| Formula | Symmetry | Theory | Result |
|---|---|---|---|
| Sr₂PdAgN | P4/mmm | DFT-r2SCAN | Pd 4d electron count per atom (filled states) 9.0; occupied Pd 4d band centre relative to EF -3.28 eV; Ag 4d electron count per atom (filled states) 9.9; occupied Ag 4d band centre relative to EF -5.13 eV; N 2p electron count per atom (filled states) 4.5; occupied N 2p band centre relative to EF -3.23 eV |
| Rb₄PdP₂S₈ | P-1 | r²SCAN+rVV10 | Rb 4p electron count per atom (filled states) 6.0; occupied Rb 4p band centre relative to the VBM -10.27 eV; Pd 4d electron count per atom (filled states) 8.9; occupied Pd 4d band centre relative to the VBM -2.24 eV; P 3p electron count per atom (filled states) 2.8; S 3p electron count per atom (filled states) 4.7 |